DFT results

Formula, Symmetry, Theory, r2SCAN gap with SOC [eV]
Rb2PbCl4, Pbam, r²SCAN with spin–orbit coupling, 3.16
Cs2Au2Hg, C2/c, r²SCAN with spin–orbit coupling, 0.20